Compound	Symmetry	Case	Theory	γ_surf [J/m^2]	experiment
LuGa2	Imma, no. 74	(103)-oriented surface, Lu-terminated, with 2 Ga beneath	r2SCAN meta-GGA	1.06	-
Ba2B2O5	P2_1/c, no. 14	(001)-oriented surface, O-terminated, with Ba beneath	r2SCAN meta-GGA	0.51	-
Rh2WO6	P4_2/mnm, no. 136	(110)-oriented surface, terminated by O (out of 3 O), with 2 O (out of 3 O) and Rh4W2O6 beneath	r2SCAN meta-GGA	1.38	-
orthorhombic LaInO3	-	(001)-oriented surface, terminated by 2 O, with O beneath	r2SCAN meta-GGA	1.27	-
Rh5B4	P6_3/mmc, no. 194	(10-10)-oriented surface, terminated by a half layer of Rh, with Rh3B4 beneath	r2SCAN meta-GGA	2.57	-
SrGeWO6	P312, no. 149	(0001)-oriented surface, terminated by a half layer of Sr, with 3 O beneath	r2SCAN meta-GGA	0.91	-
Cr(SO4)F	C2/c, no. 15	(10-1)-oriented surface, O-terminated, with CrSO2F beneath	r2SCAN+U	0.86	-
CaNi2As2	I4/mmm, no. 139	(103)-oriented surface, Ni-terminated, with As beneath	r2SCAN meta-GGA	0.66	-
α-LiAlSi2O6	-	(110)-oriented surface, O-terminated, with AlO beneath	r2SCAN meta-GGA	0.89	-
ZrMnRh2	P4/mmm, no. 123	(111)-oriented surface, ZrMnRh2-terminated, with ZrMnRh2 beneath	r2SCAN meta-GGA	1.96	-
MgMnGe	P4/nmm	(001) surface, ending in Mg over Ge	r2SCAN meta-GGA	0.82	-
Pd2B	Pnnm, no. 58	(100)-oriented surface, terminated by a half layer of B, with 2 Pd beneath	r2SCAN meta-GGA	1.80	-
Cu3Nb2O8	P-1, no. 2	(12-2)-oriented surface, CuO3-terminated, with CuNb2O2 beneath	r2SCAN meta-GGA	0.99	-
SrAlO(BO3)	Pccn, no. 56	(010)-oriented surface, O-terminated, with Sr, O and B beneath	r2SCAN meta-GGA	0.43	-
Ta5N6	P6_3/mcm, no. 193	(10-12)-oriented surface, N-terminated, with Ta, N and Ta beneath	r2SCAN meta-GGA	2.11	-
hcp Mg	-	(10-11)-oriented surface, Mg-terminated, with Mg beneath	r2SCAN meta-GGA	0.71	Mg (P63/mmc): mean surface energy 0.79 J/m²
Li13Sn5	P-3m1, no. 164	(10-11)-oriented surface, terminated by a half layer of Sn, with Li, Li, Li, Li, Sn, Li, Li and Sn beneath	r2SCAN meta-GGA	0.74	-
Ba2Si3O8	P2_1, no. 4	(001)-oriented surface, O-terminated, with Ba beneath	r2SCAN meta-GGA	1.17	-
Y3GaN	Pm-3m, no. 221	(111)-oriented surface, terminated by a half layer of N, with Y3Ga beneath	r2SCAN meta-GGA	1.52	-
K4Ge(P2S6)2	C2/c, no. 15	(001)-oriented surface, KS-terminated, with 2 S beneath	r2SCAN+rVV10	0.21	-
ZrTiSe4	P2/m, no. 10	(001)-oriented surface, terminated by 2 Se, with ZrTi beneath	r2SCAN+rVV10	0.17	-
InPSe2S2	C2, no. 5	(10-1)-oriented surface, terminated by a half layer of Se, with S beneath	r2SCAN+rVV10	0.41	-
DyAgSe2	I41md	(100) surface, ending in DyAgSe2 over DyAgSe2	r2SCAN meta-GGA	0.40	-
SrAl2H2	P-3m1, no. 164	(10-11)-oriented surface, H-terminated, with Al beneath	r2SCAN meta-GGA	0.92	-